Computed values

La6As3Te2Se in C2/m
functional: r²SCAN+rVV10
colour CIELAB (L*): 58
colour CIELAB (a*): -8
colour CIELAB (b*): -3
colour CIELAB (C*): 8

Na4CdTl3 in P-4m2
functional: DFT (r2SCAN)
field gradient Vzz (Cd): -1.18 ×10²¹ V/m²
field gradient's asymmetry (Cd): 0.00

YRh6P4 in P-6
functional: DFT (r2SCAN)
reflectance (450 nm): 51 %
reflectance (550 nm): 50 %
reflectance (633 nm): 49 %
reflectance (650 nm): 48 %

cadmium selenide in I4/m
functional: r²SCAN+rVV10
mean Bader basin volume (Cd): 23.1 Å³
mean Bader basin volume (Se): 36.8 Å³